Calculations on a missing indium atom (v_In) in cubic diindium trioxide (charge 0, spin 1/2, on the In site with 6 O at a mean 2.19 Å, about C2 symmetry, nucleus: In with 5 O at 2.09 to 2.19 Å, 2.51 Å from the atom with the most spin, mean of 2 alike) with PBEsol on HSE06 geometries yield an e²Qq/h of ¹¹⁵In of 276 MHz and an atomic spin population (Voronoi partitioning) of -0.001 electrons.